Computed values

formula & system & method & result \\
\hline
fifth intermediate in the aqueous cleavage of the Ge-O bond of GeF3-OGe(OH)3 (a cluster model of GeO2) by H2O2 (keeping its O-O bond) & 3 further explicit waters, etchant at 1 mol/L, associative path; at this point: adduct & ωB97M-V/SMD//B3LYP-D4 & Ge-O Wiberg bond order (bond to the leaving group) 0.33; intrinsic atomic orbital charge on the central Ge 1.81 e; intrinsic atomic orbital charge on the leaving O -0.78 e \\
m-phase HfO2 (P21/c) with a titanium content of 6.25% of all cations & cell and ions relaxed to zero stress, single Hf30Ti2O64 SQS cell & r²SCAN+rVV10 & mean Bader charge of Ti 2.35 e; mean Bader charge of Hf 2.72 e; mean Bader charge of O -1.35 e \\